compound & space group & system & functional & remark & isotropic ³¹P hyperfine coupling a [MHz] & axial ³¹P hyperfine coupling b (A∥ = a + 2b) [MHz] \\
\hline
4H-carborundum & - & pair made of a phosphorus atom occupying a silicon lattice site and carbon on the silicon site, 4H polytype, charge 0, spin 1/2, on the quasi-cubic site of Si and the quasi-cubic site of Si, about C1 symmetry, nucleus: P with 4 C at 1.71 to 1.84 Å, part of the defect, 3.53 Å from the atom with the most spin & HSE06 hybrid DFT & this charge is never the stable one; the isotropic part lacks core polarization & -7.81 & -0.49 \\
zinc-blende GaP & F-43m & Te on P's site next to a vacancy of Ga, charge -1, spin 1/2, about Cs symmetry, nucleus: P with 4 Ga at 2.36 to 2.38 Å, 3.79 Å from the atom with the most spin, mean of 2 alike & r2SCAN on HSE06 geometries & the isotropic part lacks core polarization & 49.2 & 18.4 \\